Computed values

At the RPBE ΔSCF on r²SCAN+rVV10 geometries level, a Cl atom (bonded to 3 Ru of the surface) of the adsorbed product of the step BCl3 → BCl2* + Cl* on pristine Ru(0001) (adsorbate coverage of 0.99 per nm²) (remark: its lab check passed, but had no case like this; the product may have lower forms) shows a core-level Cl 2p3/2 binding energy (from the Fermi level, calibrated to one measured line) of 199.06 eV.
At the r²SCAN ΔSCF on r²SCAN+rVV10 geometries level, a Cl atom (in ClH2Si; bonded to Si) of reacted SiH2Cl2 (split into ClH4NSi (with NH2 from the slab, with no bond to the surface) and Cl (on Si)) on Si(100)-(2×1), with one NH2 and one H on each dimer, and every NH2 on the same side of the row (coverage 0.85 per nm²) (remark: its lab check passed, but had no case like this; other products may be lower) shows a core-level Cl 2p3/2 binding energy (from the vacuum level of the adsorbate-free surface, calibrated to one measured line) of 203.95 eV.